Computed values

Calculations on Fe3MnO24P6Sb2 (No. 1) with r2SCAN+U yield an on-site magnetic moment m_Mn of -3.31 μ_B.
Calculations on Ti7VN8 (Fm-3m) with DFT-r2SCAN yield an on-site magnetic moment m_V of 1.44 μ_B.
Calculations on Fe2Ni (No. 12) with DFT-r2SCAN yield an on-site magnetic moment m_Ni of 0.85 μ_B.
With r2SCAN+rVV10, we obtain for Rb2U2TiSe6 (C2/m) an on-site magnetic moment m_U of 2.28 μ_B and an on-site magnetic moment m_Ti of 1.04 μ_B.
Calculations on La4MgY3 (No. 123) with DFT-r2SCAN yield an on-site magnetic moment m_Mg of -0.07 μ_B.
With DFT-r2SCAN, we obtain for BaPtY (No. 129) an on-site magnetic moment m_Ba of 0.03 μ_B.
Calculations on NiRh4Zn (No. 12) with DFT-r2SCAN yield an on-site magnetic moment m_Ni of 0.66 μ_B.
Calculations on Co4Sc3Zr (No. 123) with DFT-r2SCAN yield an on-site magnetic moment m_Zr of -0.37 μ_B and an on-site magnetic moment m_Co of 1.20 μ_B.
With DFT-r2SCAN, we obtain for EuK2O15Ta5 (No. 55) an on-site magnetic moment m_Eu of 6.11 μ_B.
Calculations on YSe (P-6m2) with DFT-r2SCAN yield an on-site magnetic moment m_Y of 0.32 μ_B.
Calculations on elpasolite AmCl6Cs2Na with r2SCAN+rVV10 yield an on-site magnetic moment m_Am of 5.71 μ_B.
With DFT-r2SCAN, we obtain for Li2CuMgF6 (P1) an on-site magnetic moment m_Cu of 0.79 μ_B.
With DFT-r2SCAN, we obtain for CrMnNb2 (No. 225) an on-site magnetic moment m_Nb of -0.31 μ_B, an on-site magnetic moment m_Cr of 0.75 μ_B and an on-site magnetic moment m_Mn of 0.80 μ_B.
With DFT-r2SCAN, we obtain for Fe4Ge2Si2Ti3 (No. 71) an on-site magnetic moment m_Fe of 2.15 μ_B and an on-site magnetic moment m_Si of -0.06 μ_B.
Calculations on Cl7Cs3Pa (No. 8) with r2SCAN+rVV10 yield an on-site magnetic moment m_Pa of 0.92 μ_B.
With DFT-r2SCAN, we obtain for Cu2NiTe4 (Imma) an on-site magnetic moment m_Ni of 0.24 μ_B.
With DFT-r2SCAN, we obtain for Ca3La2Ag4 (P-3m1) an on-site magnetic moment m_La of 0.07 μ_B.
Calculations on VCr2Pd9 (P4/mmm) with DFT-r2SCAN yield an on-site magnetic moment m_V of 1.66 μ_B.
Calculations on AgCr8Cu3Se16 (No. 160) with DFT-r2SCAN yield an on-site magnetic moment m_Ag of -0.08 μ_B.
With DFT-r2SCAN, we obtain for RhTi6Zn (No. 200) an on-site magnetic moment m_Ti of 0.46 μ_B and an on-site magnetic moment m_Rh of -0.08 μ_B.
Calculations on Ca4Mg3FeSi8O24 (P1) with r2SCAN+U yield an on-site magnetic moment m_Fe of 3.45 μ_B.
With DFT-r2SCAN, we obtain for Cr2MgSe6Sn (No. 146) an on-site magnetic moment m_Sn of 0.03 μ_B.
With DFT-r2SCAN, we obtain for Ta2VRh (P4/mmm) an on-site magnetic moment m_Ta of -0.03 μ_B and an on-site magnetic moment m_V of 0.34 μ_B.
Calculations on Ti2MoCo6Ni3 (R3m) with DFT-r2SCAN yield an on-site magnetic moment m_Mo of -0.36 μ_B and an on-site magnetic moment m_Ni of 0.20 μ_B.